Computed values

KLiNb₂O₆ (R3, No. 146)
functional: SevenNet-0+D3(BJ) (machine-learned potential)
remark: doubtful: the cell and its end members may not have kept one structure
excess enthalpy over a mechanical mixture of R3c LiNbO₃ and R3c KNbO₃: 58.89 meV/atom